Calculated properties

PBEsol+DMFT run on Ni₂HfGe₂ [I4/mmm] finished: largest long-lived d-shell local moment in the paramagnetic state = 0.063 μB, largest equal-time local magnetic moment of any d shell = 0.968 μB
PBEsol+DMFT run on GdCo₄B [P6/mmm], V_Co (q = 0) (6-fold site), periodic cell with 36 atoms finished: largest long-lived d-shell local moment in the paramagnetic state = 0.980 μB, largest equal-time local magnetic moment of any d shell = 1.644 μB
PBEsol+DMFT run on HfRuFeGa [F-43m], (110) surface, 8.6 Å film finished: largest long-lived d-shell local moment in the paramagnetic state = 2.054 μB, largest equal-time local magnetic moment of any d shell = 2.431 μB
PBEsol+DMFT run on ε-Fe₃Ge, Pb_Ge, with 16.7% lead finished: largest long-lived d-shell local moment in the paramagnetic state = 1.464 μB, largest equal-time local magnetic moment of any d shell = 2.169 μB
PBEsol+DMFT run on MnIr₄Ga₃ [I4/mmm], Ga_Mn (q = 0), periodic cell with 32 atoms finished: largest long-lived d-shell local moment in the paramagnetic state = 3.895 μB, largest equal-time local magnetic moment of any d shell = 4.003 μB
PBEsol+DMFT run on La₂FeZnC [P4/mmm], In_Zn, 1/6 substitution finished: largest long-lived d-shell local moment in the paramagnetic state = 0.742 μB, largest equal-time local magnetic moment of any d shell = 1.950 μB
PBEsol+DMFT run on ordered Sr₀.₅Ca₀.₅MoO₄ [I-4m2], V_O (q = 0) (site 2 of 2), periodic cell with 36 atoms finished: largest long-lived d-shell local moment in the paramagnetic state = 0.217 μB, largest equal-time local magnetic moment of any d shell = 1.466 μB
PBEsol+DMFT run on Fe₃Pd₅ [P4/mmm] finished: largest long-lived d-shell local moment in the paramagnetic state = 2.835 μB, largest equal-time local magnetic moment of any d shell = 2.977 μB
PBEsol+DMFT run on CoPtNi₄ [Cmmm] finished: largest long-lived d-shell local moment in the paramagnetic state = 1.281 μB, largest equal-time local magnetic moment of any d shell = 1.763 μB, ratio of the quasiparticle effective mass to the band mass = 2.453
PBEsol+DMFT run on Zr₂PtPdGa₂ [Amm2] finished: largest long-lived d-shell local moment in the paramagnetic state = 0.013 μB, largest equal-time local magnetic moment of any d shell = 0.797 μB, ratio of the quasiparticle effective mass to the band mass = 1.004
PBEsol+DMFT run on zincblende zinc selenide, Ni_Zn, with 12.5% nickel finished: largest long-lived d-shell local moment in the paramagnetic state = 0.713 μB, largest equal-time local magnetic moment of any d shell = 1.109 μB
PBEsol+DMFT run on L12 Au₃Cu, Mn_Cu, with 25% manganese finished: largest long-lived d-shell local moment in the paramagnetic state = 4.007 μB, largest equal-time local magnetic moment of any d shell = 4.078 μB
PBEsol+DMFT run on SrRhNiGa₂ [I-4m2] finished: largest long-lived d-shell local moment in the paramagnetic state = 0.042 μB, largest equal-time local magnetic moment of any d shell = 1.139 μB, ratio of the quasiparticle effective mass to the band mass = 1.094
PBEsol+DMFT run on epsilon-FeSi [P213], Mo substituting for Si, 1 in 16 finished: largest long-lived d-shell local moment in the paramagnetic state = 0.904 μB, largest equal-time local magnetic moment of any d shell = 1.910 μB
PBEsol+DMFT run on NaLiMnBr₂Cl₂ [Pm] finished: largest long-lived d-shell local moment in the paramagnetic state = 4.875 μB, largest equal-time local magnetic moment of any d shell = 4.887 μB
PBEsol+DMFT run on TiBiAl₂O₆ [R3], Zr_Ti, 1/4 substitution finished: largest long-lived d-shell local moment in the paramagnetic state = 1.030 μB, largest equal-time local magnetic moment of any d shell = 1.337 μB
PBEsol+DMFT run on Sc₅MnCu₄ [P4/mmm] finished: largest long-lived d-shell local moment in the paramagnetic state = 3.265 μB, largest equal-time local magnetic moment of any d shell = 3.468 μB
PBEsol+DMFT run on WRh₃ [P6₃/mmc], Cu_W, 1/6 substitution finished: largest long-lived d-shell local moment in the paramagnetic state = 0.092 μB, largest equal-time local magnetic moment of any d shell = 1.278 μB
PBEsol+DMFT run on diiron silicide [P-3m1], Cr_Si, 1/12 substitution finished: largest long-lived d-shell local moment in the paramagnetic state = 2.294 μB, largest equal-time local magnetic moment of any d shell = 2.571 μB
PBEsol+DMFT run on FeRu₃Ga₄ [P4/mmm] finished: largest long-lived d-shell local moment in the paramagnetic state = 1.771 μB, largest equal-time local magnetic moment of any d shell = 2.276 μB, ratio of the quasiparticle effective mass to the band mass = 2.936
PBEsol+DMFT run on VCu₅ [P2/m] finished: largest long-lived d-shell local moment in the paramagnetic state = 2.648 μB, largest equal-time local magnetic moment of any d shell = 3.026 μB
PBEsol+DMFT run on Pb₃Hf₂TiO₉ [P3m1], Nb_Hf (site 1 of 2), 1/4 substitution finished: largest long-lived d-shell local moment in the paramagnetic state = 0.166 μB, largest equal-time local magnetic moment of any d shell = 1.351 μB
PBEsol+DMFT run on NiAu2Zn2 [C2/m], (001) surface, 5.3 Å film finished: largest long-lived d-shell local moment in the paramagnetic state = 0.095 μB, largest equal-time local magnetic moment of any d shell = 0.925 μB, ratio of the quasiparticle effective mass to the band mass = 1.249
PBEsol+DMFT run on HfNiAl₅ [P4/mmm] finished: largest long-lived d-shell local moment in the paramagnetic state = 0.023 μB, largest equal-time local magnetic moment of any d shell = 0.935 μB